Computed values

compound & system & theory & remark & stable charge state q for any E$_F$ in the a-InGaZnO$_4$ gap [e] \\
\hline
hydrogen interstitial close to the amorphous SiO$_2$/amorphous InGaZnO$_4$ interface & z = 0.6 Å into a-SiO$_2$ (z = 0 at interface 2), nearest bonded atoms 1 O at q = +1, 1 In and 1 Zn at q = -1 & DFT-HSE06 & one site in one model; shallow levels aren't counted & 1 \\